Calculated properties

1. decomposition step of surface-bound cyclic C(CHC)CHCHCHCH to cyclic C(CHC)CCHCHCH plus adsorbed H on Ru(0001): r2SCAN+rVV10//rev-vdW-DF2 (remark: the same calculation in rev-vdW-DF2 missed its lab check) reaction barrier measured from the adsorbed reactant 1.31 eV
2. F-transfer step from adsorbed CH3F to the Mo(111) surface, CH3F* → CH3* + F*: rev-vdW-DF2 (remark: this method missed its lab check) reaction barrier measured from the adsorbed reactant 0.64 eV, transition-state energy relative to the gas-phase reactant 0.24 eV
3. elementary step NH3* → NH2* + H* on CH2CHCH2-covered Rh(111) with 3.0 preadsorbed CH2CHCH2 per nm², periodic surface cell of 1.01 square nanometres: RPBE//rev-vdW-DF2 reaction barrier measured from the adsorbed reactant 1.34 eV, activation energy of the reverse reaction from the separately adsorbed products 1.11 eV, transition-state energy relative to the gas-phase reactant 1.30 eV, coverage-induced shift of the transition-state energy from its clean-surface value, both relative to the gas phase 0.37 eV